- FeNb2S6 (space group Cm), +1.6% uniaxial strain along [010]: HSE06+D3 calculated E$_{g}$^dir 1.896 eV, elastic strain energy 1.919 meV/atom, uniaxial stress (+ tensile, − compressive) 2.235 GPa
- C$_{10}$H$_{12}$N$_{2}$O$_{8}$S$_{2}$ (space group P$\bar{1}$), (001) plane strained biaxially by +2%, remaining dimensions unchanged: HSE06+D3 calculated E$_{g}$^dir 5.116 eV
- InCs$_{2}$Sb (space group P2$_{1}$/m): r2SCAN calculated E$_{g}$^dir 0.558 eV
- SrSbS$_{4}$ (space group P$\bar{1}$): HSE06 calculated E$_{g}$^dir 1.592 eV